First-principles data

At the DFT (PBEsol) level, MoFeB in No. 69 shows a density of states within about 0.4 eV of the Fermi energy of 0.704 states/eV per atom and a maximum atom-resolved spin moment of 1.898 Bohr magnetons.
According to DFT (PBE), HfZr₃N₄ in No. 164 (P-3m1 order with 25% unlike pairs) has a density of states within about 0.4 eV of the Fermi energy of 0.274 states/eV per atom and a total energy with respect to the P-6m2-ordered phase of 0.077 meV per atom.
At the r2SCAN+D3(BJ) level, Re₃NbS₅Se₃ in No. 156 shows a density of states within about 0.4 eV of the Fermi energy of 0.687 states/eV per atom.
According to PBE+D3(BJ), InGe₂TaTe₈ in No. 8 (+0.75% uniaxial strain along [010]) has a density of states within about 0.4 eV of the Fermi energy of 0.324 states/eV per atom, an elastic strain energy of 0.206 meV per atom and a uniaxial normal stress (compression negative) of 0.436 GPa.
According to vdW-DF2, Ni₄Ag₅Sn₃ in No. 156 (on the lattice of Ni4Cu5Sn3) has a density of states within about 0.4 eV of the Fermi energy of 0.508 states/eV per atom.
According to revPBE, Sn₄Ge₃Si₅ in No. 8 (-1% biaxial strain in the (010) plane) has a density of states within about 0.4 eV of the Fermi energy of 0.059 states/eV per atom, an elastic strain energy of 2.069 meV per atom and a mean in-plane stress σ∥ (positive = tensile) of -1.142 GPa.
At the DFT (r2SCAN) level, Al₃Ta₂N₃O₄ in No. 119 shows a density of states within about 0.4 eV of the Fermi energy of 0.085 states/eV per atom.
According to DFT (r2SCAN), TaWN₂ in No. 8 (-1.6% biaxial strain in the (001) plane) has a density of states within about 0.4 eV of the Fermi energy of 0.346 states/eV per atom, an elastic strain energy of 11.10 meV per atom and a mean in-plane stress σ∥ (positive = tensile) of -9.165 GPa.